DFT results

At the r²SCAN+rVV10 level, Sb_5 on unpassivated Ge(100) p(2×2) (buckled-dimer reconstruction) (lowest-energy structure lying parallel to the surface) (remark: may include a change of the surface itself) shows a smallest Sb-Sb separation within the cluster of 2.81 Å, a shortest distance to a surface Ge atom of 2.62 Å, a net Bader charge of the cluster of 0.18 e, a cluster-projected net spin moment, Hirshfeld scheme of 0.8 μ_B and a cluster/support interaction energy with the isolated cluster kept at its adsorbed geometry (positive for attraction) of 7.81 eV.